Computed values

PBEsol gives ordered Mg0.75Zn0.25Se in No. 166 a mean atomic volume of 19.8 Å3/atom.

BEEF-vdW predicts that CdZnGe in Cmcm (remark: doubtful: it relaxed to a cell whose proportions differ from the given one's by over 8%) has a density of states N(E) averaged over approximately EF ± 0.2 eV of 0.322 states/eV per atom.

PET-MAD-S 1.6+D3(BJ) (machine-learned potential) gives In2Mg2Se5 in No. 164 a mean atomic volume of 25.3 Å3/atom.

MACE-MPA-0 (machine-learned potential) predicts that YZr2Rh in P4mm has a lowest zone-center optical phonon frequency (negative if imaginary) of 78.27 1/cm.